Simulation summary

Formula  Symmetry  Case  Functional  Remark  Result
CaAuB  P-6m2  -  PET-OMat-S (machine-learned potential)  -  average volume per atom 18 Å3/atom
K2 Na4 Rb2 S1 Se3  I4mm  -  SevenNet-0 (machine-learned potential)  -  Hill shear modulus 8.79 GPa; E_VRH 22.85 GPa; highest zone-center phonon frequency of the computed cell 193.0 cm⁻¹; RbKNa₂Se₂–RbKNa₂S₂ mixing energy (P4mm endmembers as reference) 2.733 meV per atom; Poisson's ratio (Voigt–Reuss–Hill average) 0.300; longitudinal wave speed cL in a polycrystal 3.326 km/s
TiAs2S6  R3  +1.5% biaxial strain in the (0001) plane, other dimensions held  rVV10  without LO-TO splitting  highest optical phonon frequency at Γ 361 cm⁻¹
K4Pt2S2TeSe  Cm  -  r2SCAN meta-GGA  -  lowest zone-center optical phonon frequency (negative if imaginary) 57.06 cm⁻¹
MgSiF6  Fm-3m  -  DFT (PBEsol)  without LO-TO splitting  highest optical phonon frequency at Γ 720 cm⁻¹
H1 V2  C222  -  SOGGA  -  lowest zone-center optical phonon frequency (negative if imaginary) 203.9 cm⁻¹
Fe3 In1 Sn2  P6/mmm  -  LDA (VWN)  not the ground state  DOS near EF (about ±0.2 eV) 0.615 states/eV per atom; spin polarisation of the electronic states near the Fermi level -41.10 %; maximum local spin moment 1.725 Bohr magnetons
HgAlSCl  P3m1  -  PET-MAD-S 1.6+D3(BJ) (machine-learned potential)  without LO-TO splitting  highest optical phonon frequency at Γ 600 cm⁻¹